First-principles data

| compound | case | theory | remark | d(Ru–O), mean over bonds between added atoms and substrate [angstrom] |
|---|---|---|---|---|
| hcp Ru(10-10) roughened by 0.5 monolayer of its own atoms on random lattice sites and then with 7.6 O atoms per nm², deposited at random and annealed | mean of 2 samples, cut with its top layer 0.78 Å above the next, 92 Å² surface cell | DFT (r2SCAN) | - | 2.03 |
| hcp Ru(0001) under a thin melt-quenched SiO2 layer deposited with about 4 extra O atoms per nm² | layer of 42 atoms per nm², mean of 2 samples, 101 Å² surface cell | DFT (r2SCAN) | a learned potential made the layer | 2.13 |